Computed values

aqueous equilibrium [In(H2O)6]³⁺ + P2O7⁴⁻ ⇌ [In(HP2O7)(OH)(H2O)3]⁻ + 2 H2O, ligand, in any protonation state: pyrophosphate by r2SCAN-D4/SMD//B3LYP-D4 with 12 explicit outer waters (remark: the same calculation in ωB97M-V/SMD missed its lab check; the method's mean absolute error on like measurements is 1.9 log units) => log K for binding at 25 °C 13.1
cubic AlSc [Pm-3m, No. 221], V_ScV_Al by r2SCAN (remark: this method missed its lab check on diffusion in compounds; uses lower magnetic states in which it wasn't relaxed) => diffusion energy barrier 1.26 eV, Q (formation plus migration), stoichiometric crystal at 300 °C 3.00 eV, diffusion barrier with the lowest metastable state along the pathway as the energy zero 0.93 eV
the gas-phase dissociative electron attachment e⁻ + SbHBr2 → SbBr2⁻ + H by CCSD(T)//ωB97X-D3(BJ) (remark: not checked against measurements; a ground state's spin is unsure) => thermodynamic threshold energy at 0 K 0.58 eV
gas-phase dissociation Al(SiMe3)Cl2 → AlCl2 + SiMe3 by PBE0-D3(BJ)//ωB97X-D3(BJ) (remark: not checked against measurements) => bond dissociation energy D_0 2.99 eV
gas-phase silylation TiCpCl3 + Si2H6 → Ti(SiH3)CpCl2 + SiH3Cl by transition-state theory with Eckart tunneling on PW6B95-D3(BJ)//ωB97X-D3(BJ) (remark: not checked against measurements) => log10 of the bimolecular rate constant in cm³/(molecule·s) at 100 °C (high-pressure limit) -40.4, log10 of the bimolecular rate constant in cm³/(molecule·s) at 200 °C (high-pressure limit) -35.3, log10 of the bimolecular rate constant in cm³/(molecule·s) at 300 °C (high-pressure limit) -31.9, log10 of the bimolecular rate constant in cm³/(molecule·s) at 400 °C (high-pressure limit) -29.4
RuCl(ads) → Ru(ads) + Cl(ads) on O-covered Ru(0001) (11.8 O atoms/nm²), 1.02 nm² of surface per periodic cell by r2SCAN+rVV10//rev-vdW-DF2 (remark: this method puts whole depositions too far uphill) => reaction energy for separately adsorbed reactants and products 0.40 eV
gas-phase EI fragmentation pathway LaCl3(NH3) + e⁻ → [LaCl3]⁺ + NH3 + 2e⁻ by PBE0-D3(BJ)//ωB97X-D3(BJ) (remark: not checked against measurements) => thermodynamic threshold energy at 0 K 11.17 eV
(101) surface of α-cristobalite SiO2 with a single-silanol density of 4.9 nm⁻², etch step (*O)2SiCl2 + HF(g) → (*O)SiCl2F + *OH (HF breaking the Si-O back bond; once the site has reacted with 1 HCl), computational cell spanning 1.63 nm² in the surface plane by HSE06-D3(BJ)//r2SCAN+rVV10 with a ωB97M-V cluster correction (remark: not checked against measurements) => reactant adsorption energy (negative if bound) -0.60 eV, ΔE (separated reactants → product) 0.01 eV
gas-phase dissociative electron attachment e⁻ + SnCl3(NEtMe) → SnCl3 + NEtMe⁻ by ωB97M-V//ωB97X-D3(BJ) (remark: not checked against measurements) => thermodynamic threshold energy at 0 K 1.93 eV
bare TiN(100), reaction MoF6 → MoF6* (between the inhibitors) at a full inhibitor layer of aniline (bound by aniline → C6H6N* + ½ H2; 4.5 per nm²), less one molecule per cell,, 1.78 nm² cell by r2SCAN+rVV10 (remark: not checked against measurements; the top may be a constrained point on the way into the layer) => transition-state energy relative to the separated reactants -1.51 eV
an adlayer of CH3O on Ni(111), 0.85 nm² cell by optB88-vdW//rev-vdW-DF2 (remark: not checked against measurements) => coverage-dependent average formation energy per adsorbate, θ = 9.4 nm⁻², relative to CH4, H2O and H2 in the gas phase 0.94 eV, coverage-dependent average formation energy per adsorbate, θ = 10.6 nm⁻², relative to CH4, H2O and H2 in the gas phase 1.13 eV
amorphous In-Ga-O with In:Ga = 1:5, In atom (neighbours O at 2.06, 2.07, 2.11, 2.15 and 2.23 Å; nearest metal Ga at 3.08 Å; 3.52 Å from the defect) at an O vacancy (charge +1; the missing O was bonded to 4 Ga; nearest metals Ga at 1.9 Å, Ga at 2.2 Å, Ga at 2.3 Å, Ga at 2.4 Å and Ga at 3.5 Å) by r2SCAN (remark: a learned potential made the glass; it may ionize in a larger cell; this form is never the stable one in HSE06) => l = 0 component of the spin population in the atom's PAW augmentation sphere 0.004 electrons, l = 1 projected spin population in the atom's PAW augmentation sphere 0.000 electrons, nd↑ − nd↓ in the atom's PAW sphere 0.000 electrons